Simulation summary

* Sn2ClF3 (P213): HSE calculated direct gap E_g^dir 4.56 eV
* SrCaAu₂As₂ (Pmma, orthorhombic): r²SCAN elastic shear modulus 33 GPa, tensile modulus 85 GPa
* NaTlRhMo₂O₃(PO₄)₃ (P-1, triclinic): r²SCAN+U V/N 13.1 Å³ per atom
* Zn4Be3Se7 (R3): HSE calculated bandgap 3.47 eV
* SrBiNbO5 (P21/c): r²SCAN crystal density 5.64 g cm⁻³, decomposition energy ΔE_d (compound minus competing phases) 49 meV/atom, cohesive energy per atom 5.64 eV per atom
* Sr₂BiFeO₆ (P2₁/m, monoclinic): r²SCAN+U B_0 142 GPa
* MgHf₂O₅ (Cmcm, orthorhombic): r²SCAN magnetic moment 0.00 μB/atom
* AuGaSiO₅ (P2₁/m, monoclinic): r²SCAN crystal density 6.40 g cm⁻³, decomposition energy ΔE_d (compound minus competing phases) 217 meV/atom, cohesive energy per atom 4.75 eV per atom